Simulation summary

Within HSE, NbO₄V (Cmm2) is found to have an optical permittivity ε_opt of 5.55, an index of refraction of 2.36, a linear birefringence of 0.373, a normal-incidence reflectance below the band gap of 0.163 and an electronic polarizability α_e of 9.62 Å³ per formula unit.
Within r2SCAN+U and HSE06, CaO₇P₂V (P1̄) is found to have an optical permittivity ε_opt of 2.85, a vibrational part of the static dielectric constant of 4.65, an index of refraction of 1.69, a linear birefringence of 0.020, a normal-incidence reflectance below the band gap of 0.065 and an electronic polarizability α_e of 11.7 Å³ per formula unit.
Within HSE, B₃Cd₅ClO₉ (Cm) is found to have an optical permittivity ε_opt of 3.40, an index of refraction of 1.84, a linear birefringence of 0.079, a normal-incidence reflectance below the band gap of 0.088 and an electronic polarizability α_e of 24.1 Å³ per formula unit.
Within HSE, Al₂Te₅ (C2/m) is found to have an optical permittivity ε_opt of 9.92, an index of refraction of 3.15, a linear birefringence of 1.247, a normal-incidence reflectance below the band gap of 0.268 and an electronic polarizability α_e of 40.6 Å³ per formula unit.
BGa₇N₈ (Cm) was studied in r²SCAN, where its optical permittivity ε_opt equals 5.44, its vibrational part of the static dielectric constant equals 5.06, its index of refraction equals 2.33, its linear birefringence equals 0.031, its normal-incidence reflectance below the band gap equals 0.160 and its electronic polarizability α_e equals 24.1 Å³ per formula unit.
Within HSE, rock-salt sodium chloride is found to have an optical permittivity ε_opt of 2.40, an index of refraction of 1.55, a linear birefringence of 0.000, a normal-incidence reflectance below the band gap of 0.046 and an electronic polarizability α_e of 3.34 Å³ per formula unit. Experiment gives it an electronic permittivity of 2.25 (cubic) and a refractive index of 1.52 (rock salt, at 2000 nm).
sulvanite Cu₃S₄V was studied in HSE, where its optical permittivity ε_opt equals 5.98, its index of refraction equals 2.44, its linear birefringence equals 0.000, its normal-incidence reflectance below the band gap equals 0.176 and its electronic polarizability α_e equals 23.1 Å³ per formula unit.
Within r2SCAN+U and HSE06, As₂O₈SrV (C2/m) (remark: has imaginary modes) is found to have an optical permittivity ε_opt of 3.51, an index of refraction of 1.87, a linear birefringence of 0.116, a normal-incidence reflectance below the band gap of 0.092, an electronic polarizability α_e of 17.7 Å³ per formula unit and an ω_LO,max of 947 cm^-1.
FeO (iron(II) oxide) (C2/c) was studied in HSE, where its optical permittivity ε_opt equals 4.90, its index of refraction equals 2.21, its linear birefringence equals 0.060, its normal-incidence reflectance below the band gap equals 0.143 and its electronic polarizability α_e equals 2.78 Å³ per formula unit. In experiments on FeO (Fm-3m), the electronic permittivity is 11.13 (298 K, IR reflectivity) and the refractive index is 2.38 (at 550 nm).
CoCuF₆Sr (C2) was studied in HSE, where its optical permittivity ε_opt equals 2.17, its index of refraction equals 1.47, its linear birefringence equals 0.047, its normal-incidence reflectance below the band gap equals 0.037 and its electronic polarizability α_e equals 8.59 Å³ per formula unit.
O₆TiV₂ (Cm) was studied in HSE, where its optical permittivity ε_opt equals 5.50, its index of refraction equals 2.34, its linear birefringence equals 0.340, its normal-incidence reflectance below the band gap equals 0.162 and its electronic polarizability α_e equals 14.1 Å³ per formula unit.
Within HSE, O₁₂Sr₄TiZr₃ (P1̄) is found to have an optical permittivity ε_opt of 4.25, an index of refraction of 2.06, a linear birefringence of 0.014, a normal-incidence reflectance below the band gap of 0.120 and an electronic polarizability α_e of 33.3 Å³ per formula unit.
NOS₂Y₃ (C2/m) was studied in HSE, where its optical permittivity ε_opt equals 5.21, its index of refraction equals 2.28, its linear birefringence equals 0.053, its normal-incidence reflectance below the band gap equals 0.153 and its electronic polarizability α_e equals 18.9 Å³ per formula unit.
Within r2SCAN and r2SCAN+rVV10, AgBBaSe₃ (C2/m) (remark: has imaginary modes) is found to have an optical permittivity ε_opt of 6.23, a vibrational part of the static dielectric constant of 7.70, an index of refraction of 2.50, a linear birefringence of 0.369, a normal-incidence reflectance below the band gap of 0.183 and an electronic polarizability α_e of 23.1 Å³ per formula unit.
Within HSE, Bi4V2O11 (P-1) is found to have an optical permittivity ε_opt of 5.22, an index of refraction of 2.28, a linear birefringence of 0.051, a normal-incidence reflectance below the band gap of 0.153 and an electronic polarizability α_e of 34.8 Å³ per formula unit. When Bi2VO5.5 (alloy) is measured, the refractive index is 2.4 (film, at 532 nm).
BaCaTe₄ (P4/nbm) was studied in r2SCAN and r2SCAN+rVV10, where its optical permittivity ε_opt equals 8.65, its vibrational part of the static dielectric constant equals 4.16, its index of refraction equals 2.94, its linear birefringence equals 0.715, its normal-incidence reflectance below the band gap equals 0.243 and its electronic polarizability α_e equals 35.6 Å³ per formula unit.
Cu₂LaO₄ (I4₁/a) was studied in r2SCAN and HSE06, where its optical permittivity ε_opt equals 5.83, its vibrational part of the static dielectric constant equals 6.99, its index of refraction equals 2.41, its linear birefringence equals 0.371, its normal-incidence reflectance below the band gap equals 0.172 and its electronic polarizability α_e equals 12.4 Å³ per formula unit.
Within HSE, Dy3Si2O6Cl5 (C2/m) is found to have an optical permittivity ε_opt of 2.94, an index of refraction of 1.71, a linear birefringence of 0.046, a normal-incidence reflectance below the band gap of 0.069 and an electronic polarizability α_e of 29.0 Å³ per formula unit.
SrLa3NiCoO8 (Pm) was studied in HSE, where its optical permittivity ε_opt equals 5.10, its index of refraction equals 2.26, its linear birefringence equals 0.143, its normal-incidence reflectance below the band gap equals 0.149 and its electronic polarizability α_e equals 25.7 Å³ per formula unit.
Within r2SCAN+U and HSE06, FeS2O6 (P-1) is found to have an optical permittivity ε_opt of 2.59, a vibrational part of the static dielectric constant of 3.30, an index of refraction of 1.61, a linear birefringence of 0.107, a normal-incidence reflectance below the band gap of 0.054 and an electronic polarizability α_e of 10.7 Å³ per formula unit.
MgO₄SnZn (Imma) was studied in r²SCAN, where its optical permittivity ε_opt equals 3.66, its vibrational part of the static dielectric constant equals 5.77, its index of refraction equals 1.91, its linear birefringence equals 0.067, its normal-incidence reflectance below the band gap equals 0.098 and its electronic polarizability α_e equals 9.00 Å³ per formula unit.
Within r²SCAN, PtN₂ (platinum pernitride) (Pa3̄) is found to have an optical permittivity ε_opt of 17.8, a vibrational part of the static dielectric constant of 1.45, an index of refraction of 4.21, a linear birefringence of 0.000, a normal-incidence reflectance below the band gap of 0.380 and an electronic polarizability α_e of 5.67 Å³ per formula unit.
NiO₆Si₂Sr (C2/c) was studied in HSE, where its optical permittivity ε_opt equals 3.05, its index of refraction equals 1.75, its linear birefringence equals 0.041, its normal-incidence reflectance below the band gap equals 0.074 and its electronic polarizability α_e equals 11.1 Å³ per formula unit.
Within r²SCAN, NH₄La(SO₄)₂ (ammonium lanthanum sulfate) (P2₁/m) (remark: has imaginary modes) is found to have an optical permittivity ε_opt of 2.70, an index of refraction of 1.64, a linear birefringence of 0.034, a normal-incidence reflectance below the band gap of 0.059, an electronic polarizability α_e of 15.3 Å³ per formula unit and an ω_LO,max of 3468 cm^-1. As measured, NH4La(SO4)2 (phase not stated) has a refractive index of 1.655 (least principal value).